First-principles data

Compound, Space group, Theory, Remark, Bulk over shear modulus, Longitudinal sound speed [km/s], Transverse sound speed [km/s], Mean sound speed [km/s], Debye temperature [K], Minimum lattice thermal conductivity [W/(m K)]
Y2RhGeSi, C2/m, r²SCAN, "metallic, and in good metals electrons carry most of the heat", 1.55, 5.55, 3.27, 3.63, 398, 0.91
C2H7BaO8P, P21/c, r²SCAN+rVV10, -, 2.03, 4.47, 2.44, 2.72, 374, 1.1
HfFe3B2, P6/mmm, r²SCAN, "metallic, and in good metals electrons carry most of the heat", 1.79, 6.50, 3.68, 4.09, 556, 1.6
Rb3AsSe16, Fd-3, r²SCAN+rVV10, -, 2.44, 2.59, 1.33, 1.49, 145, 0.31